Computed values

Task: estimate the LDA result for tetragonal ZrHf2C2N (I4mm) (remark: doubtful: it includes the strain energy of another functional's geometry).
Answer: formation energy -1.5 eV per atom

Task: estimate the PBEsol result for trigonal Y2CN2O2 (P-3m1) (applied [11-20]–[1-100] shear of +6.75%).
Answer: static dielectric constant 12

Task: estimate the optB86b-vdW result for hexagonal ZnHf5 (P-62m).
Answer: volume 21 Å³ per atom

Q: What does PBEsol0 give for rhombohedral Cd2Li2PAs (R3m)?
A: The calculated band gap is 1.5 eV.

Task: estimate the r2SCAN result for tetragonal Au5La (P4/mmm).
Answer: density 15.11 g/cm³, mean distance to the nearest neighbour 2.900 Å, lattice constant a 3.608 Å, lattice constant c 9.489 Å and mean distance from the La site to its 10 nearest neighbours 3.211 Å

Q: What does r2SCAN+D3(BJ) give for hexagonal MoMgN2 (P63/mmc) (+1.5% equibiaxial strain in (10-10))?
A: The static dielectric constant is 15.

Task: estimate the WC result for orthorhombic Y2SSe2 (Immm).
Answer: formation energy -2.0 eV per atom

Q: What does HSE06 give for ScAu2Cd (Fm-3m)?
A: The density of states within about 0.2 eV of the Fermi level is 0.415 states/eV per atom and the mean Fermi velocity is 8.747 10⁵ m/s.

Q: What does rVV10+SOC give for L12 CrPd3 (Pm-3m) (remark: not the ground state)?
A: The magnetic moment is 0.7 μB per atom.

Q: What does SevenNet-0 (machine-learned potential) give for cubic InNi4Y (F-43m)?
A: The lowest optical phonon at the zone centre (negative if imaginary) is 101.0 cm⁻¹.

Q: What does r2SCAN give for hexagonal AlNi2Y (P63/mmc) (with the lattice vectors of ScNi2Al)?
A: The density of states within about 0.2 eV of the Fermi level is 0.540 states/eV per atom.

Task: estimate the SevenNet-0 (machine-learned potential) result for hexagonal PbHf2N (P63/mmc).
Answer: bulk modulus 145 GPa

Task: estimate the LDA result for Al4BP5 (R3m).
Answer: calculated band gap 1.1 eV

Task: estimate the r2SCAN+D4 result for tetragonal AlLi2BSe4 (I-4).
Answer: formation energy -0.9 eV per atom

Task: estimate the SevenNet-0 (machine-learned potential) result for cubic MgBa3O (Pm-3m).
Answer: lowest optical phonon at the zone centre (negative if imaginary) 51.80 cm⁻¹

Q: What does PET-OMat-S (machine-learned potential) give for monoclinic ordered AlP0.5Sb0.5 (C2/m)?
A: The lowest optical phonon at the zone centre (negative if imaginary) is 100.2 cm⁻¹.